First-principles data

When the reaction Ru(EtCp)(NC4H4) → C11H12NRu* + H* (by C-H scission, on the surface's metal atoms; Ru(EtCp)(NC4H4) = (ethylcyclopentadienyl)(pyrrolyl)ruthenium) at a full inhibitor layer of acetylacetone (enol) (bound by Hacac → C5H7O2* + ½ H2; 3.4 per nm²) on bare TiN(100) (1.78 nm² cell, gas at 10 Pa) is calculated with transition-state theory on r2SCAN+rVV10 (remark: not checked against measurements; from a constrained structure, not a true saddle; with estimated vibrations), the log10 of the probability of reaction per gas-surface collision at 250 °C is -44.8.

We ran transition-state theory on r2SCAN+rVV10 on the reaction [C5H7O2]* + Mo(C6H6)2 → [C5H7O2]Mo(C6H6)* + C6H6 at a full inhibitor layer of acetylacetone (enol) (bound by Hacac → C5H7O2* + ½ H2; 2.7 per nm²) on bare W(110) (1.48 nm² cell, gas at 10 Pa) (remark: not checked against measurements; a structure isn't fully relaxed; from a constrained structure, not a true saddle; with estimated vibrations) and found that its log10 of the probability of reaction per gas-surface collision at 250 °C is -18.0.